Calculated properties

compound & symmetry & case & functional & remark & result \\
\hline
BaAl2Se4 & Cccm & holes & r²SCAN+SOC & - & maximum PF/τ at room temperature 8.8 ×10¹⁰ W/(m K² s); maximum PF/τ at 600 K 20 ×10¹⁰ W/(m K² s); maximum PF/τ at 900 K 26 ×10¹⁰ W/(m K² s) \\
tetragonal potassium zinc hydride (K3ZnH5) & I4/mcm & hole transport & r²SCAN+SOC & - & maximum PF/τ at room temperature 6.3 ×10¹⁰ W/(m K² s); maximum PF/τ at 600 K 11 ×10¹⁰ W/(m K² s); maximum PF/τ at 900 K 12 ×10¹⁰ W/(m K² s) \\
orthorhombic Mg2(PO4)Cl & Pna21 & hole transport & r²SCAN+SOC & The holes are so heavy that they may hop rather than move in bands, which the calculation assumes & maximum PF/τ at room temperature 4.6 ×10¹⁰ W/(m K² s); maximum PF/τ at 600 K 5.2 ×10¹⁰ W/(m K² s); maximum PF/τ at 900 K 5.2 ×10¹⁰ W/(m K² s) \\
tetragonal Be2TeS & I-42d & conduction-band electrons & HSE06+SOC & - & maximum PF/τ at room temperature 8.2 ×10¹⁰ W/(m K² s); maximum PF/τ at 600 K 24 ×10¹⁰ W/(m K² s); maximum PF/τ at 900 K 41 ×10¹⁰ W/(m K² s) \\
monoclinic Sn3TeSeS & P21/m & hole transport & r²SCAN+SOC & The undoped crystal's own electrons and holes change the coefficient by 10 μV/K or more up to 10¹⁹ per cm³ at 600 K and up to 10¹⁹ at 900 K, and the second set's often at heavier doping and lower temperature too. Those values, of which some even have their sign reversed, hang on the gap, and on giving electrons and holes the same relaxation time. r2SCAN usually makes a gap too narrow. HSE06 gives these bands a gap of 0.54 eV & maximum PF/τ at room temperature 8.2 ×10¹⁰ W/(m K² s); maximum PF/τ at 600 K 18 ×10¹⁰ W/(m K² s); maximum PF/τ at 900 K 27 ×10¹⁰ W/(m K² s) \\
c-HfO2 & - & hole transport & HSE06+SOC & - & maximum PF/τ at room temperature 27 ×10¹⁰ W/(m K² s); maximum PF/τ at 600 K 78 ×10¹⁰ W/(m K² s); maximum PF/τ at 900 K 130 ×10¹⁰ W/(m K² s) \\
ZrTiSe4 & P2/m & holes & HSE06+SOC & - & peak thermoelectric power factor per relaxation time at room temperature for a thermopower magnitude of 100 μV/K or more 6.0 ×10¹⁰ W/(m K² s) \\
rhombohedral HgIn4As4Se & R3m & conduction-band electrons & HSE06+SOC & - & peak thermoelectric power factor per relaxation time at 900 K for a thermopower magnitude of 100 μV/K or more 3.2 ×10¹⁰ W/(m K² s) \\
monoclinic KOH & P21/c & hole transport & r²SCAN+SOC & - & maximum PF/τ at room temperature 11 ×10¹⁰ W/(m K² s); maximum PF/τ at 600 K 17 ×10¹⁰ W/(m K² s); maximum PF/τ at 900 K 19 ×10¹⁰ W/(m K² s) \\
monoclinic copper magnesium indium selenide (CuMg2InSe4) & Cm & hole transport & HSE06+SOC & - & maximum PF/τ at room temperature 10 ×10¹⁰ W/(m K² s); maximum PF/τ at 600 K 24 ×10¹⁰ W/(m K² s); maximum PF/τ at 900 K 37 ×10¹⁰ W/(m K² s) \\
triclinic BaCa3Si10O6N12 & P1 & hole transport & HSE06+SOC & - & maximum PF/τ at room temperature 6.0 ×10¹⁰ W/(m K² s); maximum PF/τ at 600 K 10 ×10¹⁰ W/(m K² s); maximum PF/τ at 900 K 12 ×10¹⁰ W/(m K² s) \\
quartz-type GaAsO4 & - & hole transport & HSE06+SOC & The holes are so heavy that they may hop rather than move in bands, which the calculation assumes & maximum PF/τ at room temperature 14 ×10¹⁰ W/(m K² s); maximum PF/τ at 600 K 12 ×10¹⁰ W/(m K² s); maximum PF/τ at 900 K 11 ×10¹⁰ W/(m K² s) \\
Sr(OH)Cl·4H2O & P-1 & holes & r²SCAN+SOC & The holes are so heavy that they may hop rather than move in bands, which the calculation assumes & maximum PF/τ at room temperature 5.9 ×10¹⁰ W/(m K² s); maximum PF/τ at 600 K 6.7 ×10¹⁰ W/(m K² s); maximum PF/τ at 900 K 7.1 ×10¹⁰ W/(m K² s) \\
monoclinic Cu2CdGeSeS3 & Cm & conduction-band electrons & HSE06+SOC & - & peak thermoelectric power factor per relaxation time at 600 K for a thermopower magnitude of 100 μV/K or more 4.3 ×10¹⁰ W/(m K² s); peak thermoelectric power factor per relaxation time at 900 K for a thermopower magnitude of 100 μV/K or more 9.8 ×10¹⁰ W/(m K² s) \\
monoclinic BaAg2SnSe2S2 & C2 & conduction-band electrons & r²SCAN+SOC & The undoped crystal's own electrons and holes change the coefficient by 10 μV/K or more up to 10¹⁸ per cm³ at 900 K, and the second set's often at heavier doping and lower temperature too. Those values hang on the gap, and on giving electrons and holes the same relaxation time. r2SCAN usually makes a gap too narrow. HSE06 gives these bands a gap of 1.10 eV & peak thermoelectric power factor per relaxation time at room temperature for a thermopower magnitude of 100 μV/K or more 2.3 ×10¹⁰ W/(m K² s); peak thermoelectric power factor per relaxation time at 600 K for a thermopower magnitude of 100 μV/K or more 6.2 ×10¹⁰ W/(m K² s); peak thermoelectric power factor per relaxation time at 900 K for a thermopower magnitude of 100 μV/K or more 12 ×10¹⁰ W/(m K² s) \\
orthorhombic YOF & Pnma & conduction-band electrons & HSE06+SOC & - & maximum PF/τ at room temperature 9.7 ×10¹⁰ W/(m K² s); maximum PF/τ at 600 K 27 ×10¹⁰ W/(m K² s); maximum PF/τ at 900 K 44 ×10¹⁰ W/(m K² s) \\